First-principles data

We ran vdW-DF3-opt2 on a sheet of niobium sulfide (Nb7S12) (C2/m, No. 12) (2 layers) and found that its calculated band gap is 0.00 eV.
When As5 B4 In4 P2 Sb1 (I-42m, No. 121) is calculated with HSE06, the calculated band gap is 0.50 eV.
When the antiferroelectric NaCN (001) surface (9.7 Å film) is calculated with HSE06, the calculated band gap is 6.12 eV.
When the (010) surface of Ru3Pt2Ag (Cm) (8.1 Å film) is calculated with LDA, the calculated band gap is 0.00 eV.
When the (100) surface plane of zirconium gold carbide (Zr2AuC) (Cmcm, No. 63) (4.9 Å film) is calculated with r²SCAN, the calculated band gap is 0.00 eV.
When a (0001) film of ruthenium iridium oxide (Ru2IrO6) (about 8 Å thick ({111} on the underlying cubic axes), with Se for the outermost O) is calculated with r²SCAN, the calculated band gap is 0.00 eV.
We ran PBEsol on the (010) surface plane of zirconium titanium silicide (ZrTiSi4) (P-1, No. 2) (5.0 Å film) and found that its calculated band gap is 0.00 eV.
When Pb5 S5 Se1 Sn1 (Pm, No. 6) is calculated with r2SCAN-L, the calculated band gap is 0.61 eV.
When the (10-10) surface of Y3PtIn3Sn2 (P-62m) (6.5 Å film) is calculated with r²SCAN, the calculated band gap is 0.00 eV.
When In6Al3GaP10 (C2) is calculated with RS-DDH, the calculated band gap is 1.92 eV.
We ran HISS on the (101) surface plane of Co-In-Al compound Co5InAl4 (P4/mmm, No. 123) (11.1 Å film) and found that its calculated band gap is 0.00 eV.
We ran rev-vdW-DF2 on the Ag3 Ba2 S2 Se2 (100) surface (I4/mmm, No. 139) (9.5 Å film) and found that its calculated band gap is 0.00 eV.